First-principles data

| Formula | Space group | System | Method | Remark | Result |
|---|---|---|---|---|---|
| an isolated pair of neutral S and Bi atoms | - | lowest electronic state found, head-on collision, by centre-of-mass energy | scalar-relativistic Hartree-Fock | not checked against measurements | distance of closest approach at 300 eV 0.867 Å; distance of closest approach at 1000 eV 0.620 Å; distance of closest approach at 3000 eV 0.4307 Å |
| Chevrel-phase Mo₃Te₄ | - | r2SCAN lattice parameters and atomic positions | LAK + Boltzmann transport with a constant mean free path | not checked against measurements | transverse orbital magnetoresistance ratio averaged over three axes for field times mean free path of 100 T nm 6.0 %; transverse orbital magnetoresistance ratio averaged over three axes for field times mean free path of 1000 T nm 130 %; three-axis-averaged longitudinal orbital magnetoresistance at Bλ = 100 T·nm 3.1 %; three-axis-averaged longitudinal orbital magnetoresistance at Bλ = 1000 T·nm 49 % |
| fluorinated α-Al₂O₃(0001) with 15.3 F/nm² | - | top Al atom (originally bonded to 3 O and 3 F) carrying 1 acac (the surface has 1 F fewer), 1.37 nm² supercell | r2SCAN+rVV10 | - | atoms-in-molecules (AIM) Bader charge of Al 2.61 e; total Bader charge of the ligands -0.83 e; outward relaxation of the Al atom 0.04 Å; shortest surface bond of the Al atom 1.76 Å; residual coordination number of the Al atom to the surface 5 |
| dissociative electron attachment to gas-phase TeO₂Br₂ yielding TeO₂Br⁻ + Br | - | - | B2GP-PLYP-D3(BJ)//ωB97X-D3(BJ) | not checked against measurements | 0 K thermochemical threshold energy -2.75 eV |
| Co(acac) adsorbed on Si-terminated CoSi2(111) | - | acac: acetylacetonate | optB88-vdW//rev-vdW-DF2 | the same calculation in rev-vdW-DF2 missed its lab check | formation energy referenced to solid Co and gas-phase CH₄, H₂O and H₂ 4.05 eV |
| N₂H₄ adsorbed on the Ni(111) surface | - | - | r2SCAN+rVV10//rev-vdW-DF2 | the same calculation in rev-vdW-DF2 missed its lab check | surface binding energy of the adsorbate, Eb (negative if bound) -1.46 eV; ΔE_form (ref. NH₃(g) and H₂(g)) 0.58 eV |
| vacuum-separated ZrO₂ (101) slab containing 7 cation planes and constructed from the non-centrosymmetric orthorhombic structure (space group Pca2_1) | - | polar axis ∥ c, adsorbate-free | LDA on r2SCAN+rVV10 geometries | not checked against measurements; includes the effect of the field from its faces' net charge; it may have no barrier to the lower form; only metastable | slab energy in excess of the bulk crystal divided by the total area of both surfaces 2.012 J m-2; total energy relative to the bulk m-phase (P21/c) 705.4 meV per cation |
| unimolecular gas-phase decomposition of SiF₂(NiPr₂) to SiF₂ + NiPr₂ | - | - | r2SCAN-D4//ωB97X-D3(BJ) | not checked against measurements | dissociation energy at 0 K 2.11 eV |
| ionizing collision of an electron with a free IrF₂(OH) molecule producing IrF(OH) + F⁺ + 2e | - | - | ωB97M-V//ωB97X-D3(BJ) | not checked against measurements | 0 K thermochemical threshold energy 20.80 eV |
| amorphous InGaZnO4 (cooled at 3 K/ps) | - | O atom (bonded to 2 In and 2 Zn; 2.83 Å from the defect) at an O vacancy holding two H (charge +2; as one H on metal and a hydroxyl; the missing O was bonded to 2 In and 1 Zn; nearest metals In at 2.1 Å, Zn at 2.1 Å, In at 2.2 Å, Ga at 2.9 Å and Zn at 3.4 Å) | HSE06 on r2SCAN geometries | such values missed their lab check; a learned potential made the glass | ¹⁷O quadrupolar coupling constant C_Q -2.48 MHz |
| slab model of the monoclinic HfO₂ (001) surface (P21/c, free-standing, 6 cation layers) | - | O → 2 F substitution, 1 per 26 Å² on each side | PBEsol on r2SCAN+rVV10 geometries | not checked against measurements | surface energy γ (mean of both faces, relative to the crystal and free HF and H2O at 0 K) 0.06 J m-2; total energy referenced to the monoclinic (P21/c) bulk crystal and isolated HF and H₂O at T = 0 K 16.5 meV per cation; oxygen-to-fluorine substitution energy of the bare film per O replaced by 2 F (reactant HF, byproduct H₂O, negative if favorable) -2.697 eV; size of the vacuum-level shift from one face to the other 0.00 eV |
| H₂O adsorbed on Si₀.₅Ge₀.₅(100) terminated by OH at every dimer Si and H at every dimer Ge, on alternating sides of the row | - | not dissociated, surface concentration 0.82E14 cm-2 | HSE06-D3//r2SCAN+rVV10 | not checked against measurements; one random arrangement of the alloy | adsorption energy, negative when adsorption is favourable -0.65 eV |
| step in which adsorbed CH₃C(CH₂)C(CH₂)(CH₃)O and adsorbed O react to give adsorbed CH₃C(CH)C(CH₂)(CH₃)O and adsorbed OH on Ru(0001) | - | - | RPBE//rev-vdW-DF2 | - | Ea relative to separately adsorbed reactants 1.56 eV |
| B3-type AlN with In at 25% cation-site occupancy | - | σ = 0, single SQS configuration, Al₃₆In₁₂N₄₈ | r2SCAN+rVV10 | - | cell volume normalized per cation site 23.00 Å^3 |
| gaseous Ta(SiH3)Br4 | - | - | ωB97X-D3(BJ) | - | total dipole moment 0.57 D |
| reaction TaF₅* + AlH₂* → TaF₄* + AlH₂F* on the Al-terminated Al₃Ta(110) surface | - | - | optB88-vdW//rev-vdW-DF2 | the same calculation in rev-vdW-DF2 missed its lab check | Ea relative to separately adsorbed reactants 0.07 eV |
| wolfram | Im3̄m, No. 229 | unsupported Ø 0.94 nm nanowire with [111] axial orientation, made, longitudinal transport at 300 K, 12 atoms per period | PBEsol on rescaled r2SCAN geometries | not checked against measurements | ballistic conductance Gb with EF shifted by -0.2 eV 9.23 G₀; ballistic conductance Gb with EF shifted by -0.1 eV 12.2 G₀; ballistic conductance Gb with EF shifted by +0.1 eV 11.2 G₀; ballistic conductance Gb with EF shifted by +0.2 eV 13.1 G₀ |
| nonpolar layered hexagonal AlN with its layers kept flat and 33.3% of its cation sites taken by Sc in unbroken chains along c | - | Al₃₂Sc₁₆N₄₈ supercell, zero stress | LDA | not checked against measurements | energy relative to the wurtzite phase 62.2 meV per formula unit |
| OSiO* → SiO* + O* on the Al-terminated RuAl(100) surface | - | - | harmonic transition-state theory on rev-vdW-DF2 | this method missed its lab check on barriers | log10 k_fwd (s⁻¹) at 200 °C -2.1; log10 k_fwd (s⁻¹) at 300 °C 0.5; log10 k_fwd (s⁻¹) at 400 °C 2.2; log10 of the reverse rate coefficient in s⁻¹ per surface site at 300 °C, for unit coverages of the reacting species 8.8 |
| gas-phase reaction TaCl4(OH) → TaCl4 + OH | - | - | a collision-limit estimate on r2SCAN-D4//PBE0-D3(BJ) | not checked against measurements | upper bound on log10(k∞/s⁻¹) at 200 °C -28.7; upper bound on log10(k∞/s⁻¹) at 300 °C -20.6; upper bound on log10(k∞/s⁻¹) at 400 °C -15.0 |
| displacement of H₂O from [Fe(H₂O)₆]³⁺ by C₂H₇NO to form [Fe(C₂H₇NO)(H₂O)₅]³⁺ in aqueous solution | - | ligand, in any protonation state: ethanolamine | ωB97M-V/C-PCM//B3LYP-D4 with no outer waters | the same calculation in ωB97M-V/SMD missed its lab check | log10 of the stability constant at 25 °C 17.3 |
| niobium mononitride | Fm3̄m, No. 225 | pure shear stress on the (111) plane in the [112̄] direction | r2SCAN | in r2SCAN the structure is unstable, or nearly so, even before it's strained | elastic strain energy per atom at a shear strain of 1.4% 0.9 meV per atom; elastic strain energy per atom at a shear strain of 3.5% 5.5 meV per atom; elastic strain energy per atom at a shear strain of 7% 22.0 meV per atom; elastic strain energy per atom at a shear strain of 8.8% 33.3 meV per atom; elastic strain energy per atom at a shear strain of 9.4% 37.7 meV per atom; elastic strain energy per atom at a shear strain of 10.5% 45.3 meV per atom |
| transition state for the gas-phase ligand-exchange reaction MoF₆ + AlCl₃ → MoClF₅ + AlCl₂F | - | step 1 of 2 along the singlet reaction coordinate | ωB97X-V | - | Mo-F internuclear distance for the bond broken in going from reactants to products 2.00 Å; Mayer bond order for the molybdenum–fluorine bond that undergoes cleavage in the reaction 0.46; Al-Cl internuclear distance for the bond broken in going from reactants to products 2.13 Å; Mayer bond order for the aluminum–chlorine bond that undergoes cleavage in the reaction 1.01; separation of the molybdenum and chlorine atoms between which the reaction forms a bond 3.34 Å; MBO(Mo–Cl) for the bond formed during the reaction 0.23 |
| SiHOH* → OH* + SiH* on Si-terminated tetragonal WSi₂(112) | - | - | RPBE//rev-vdW-DF2 | - | activation energy from the adsorbed reactant 0.41 eV |
| substitutional N atom occupying the O site at the (011) wall between head-to-tail 90° domains in polar orthorhombic HfO₂ (Pca21) | - | a twin that exchanges b and c, by the operation (a,c,b), charge -1, defect at (0.25, 0.75, 0.75) of the non-polar parent's cell, 3-fold O site, one defect per 74 Å² of wall, wall moving with oxygen staying in its cation tetrahedron | r2SCAN on r2SCAN+rVV10 geometries | not checked against measurements | Eb of the pristine domain wall (same wall area) 0.064 eV |
| the reaction cyclo[CCHCH2CHCHCH]* → cyclo[CCHCHCHCHCH]* + H* on Co(0001) | - | - | r2SCAN+rVV10//rev-vdW-DF2 | the same calculation in rev-vdW-DF2 missed its lab check | activation energy from the adsorbed reactant 0.58 eV |
| CH₃CH(CH₃)OH* dissociation into CH₃CH(CH₃)O* and H* on the Si-terminated C49-TiSi₂(021) surface (a < c < b) | - | - | RPBE//rev-vdW-DF2 | - | activation energy from the adsorbed reactant 0.78 eV; ETS − E(gas-phase reactant) 0.73 eV |
| Al(N(CH₃)₂)2Br* → Al(N(CH₃)₂)2* + Br* on the Al-terminated γ-TiAl(110) surface | - | - | harmonic transition-state theory on RPBE//rev-vdW-DF2 | - | log10 k_fwd (s⁻¹) at 200 °C 9.8; log10 k_fwd (s⁻¹) at 300 °C 10.3; log10 k_fwd (s⁻¹) at 400 °C 10.7; log10 of the reverse rate coefficient in s⁻¹ per surface site at 300 °C, for unit coverages of the reacting species 10.0; log10 of the fraction of gas-phase collisions with the surface that lead to reaction at 300 °C 0.0 |
| short-circuited capacitor of tetragonal P4mm KNbO₃(001) with Rh-terminated RhAl(001) electrodes | - | KO-terminated film of 17 cation planes, RhAl electrodes (CsCl structure) coherently strained to the film, sharp interfaces, monodomain | r2SCAN+rVV10 | not checked against measurements; the electrode is strained by up to 5.6%; carriers spilled into the film in r2SCAN+rVV10, so barriers and fields reflect a pinned band edge, not the interface | mid-film out-of-plane polarization as a fraction of the bulk value 67 % |
| clean Cu(111) | - | tetrakis(tert-butoxo)hafnium adsorbed on a full inhibitor layer of acetylacetone (enol) (bound by Hacac → C5H7O2* + ½ H2; 2.7 per nm²), less one molecule per cell,, surface cell area 1.48 nm² | r2SCAN+rVV10 | not checked against measurements; the inhibitors move aside, over an unknown barrier | non-dissociative adsorption energy (negative if bound) -1.06 eV |
| LiPd | P-6m2 | r2SCAN structure | HSE06 + Boltzmann transport with a constant mean free path | the same calculation in r2SCAN missed its lab check; so anisotropic that a polycrystal's value can lie far from the mean | 295 K Hall concentration (unsigned, from the mean Hall coefficient) 2.98 ×10²² cm⁻³; Hall mobility at 295 K normalized to a 1 nm mean free path 1.69 cm²/(V s) |
| monoclinic (P21/c) HfO2 with Sr on 3.12% of the cation sites and compensating vacancies on 1.56% of the O sites | - | clamped to the polar phase's (001) plane at 0% biaxial strain, in its own lowest orientation, one quasi-random Hf31SrO63 cell | LDA | not checked against measurements | theoretical band gap (counting any defect levels) 3.78 eV |